Computed values

Q: What does GGA-PBEsol give for the band of the rock of CH3 bonded to Si (mixed with the antisymmetric Si-C stretch of CH3 bonded to Si; the 2nd highest in wavenumber of 3 such; 2 modes per cell) at the reacting site before the step O-SiMe3* + AlMe2(OiPr) → O-AlMe(OiPr)* + SiMe4 (earlier: SiMe3(NMe2) binds at O-H and loses NMe2 as HNMe2) on hydroxylated α-cristobalite SiO2(101) (single silanols, 4.9 OH/nm²) (cell area 1.6 nm²) (remark: not checked against measurements; rough, from few k-points)?
A: The infrared intensity (per cell, summed over both in-plane directions) is 90 km/mol.